First-principles data

Formula & Symmetry & System & Theory & Calculated VBM–CBM gap [eV] \\
\hline
ordered Ge0.5Si0.5O2 & No. 164 & on the lattice of SnSiO4 & HSE06 & 3.2 \\
CdGeNAs & P3m1 & - & PBE0 & 1.1 \\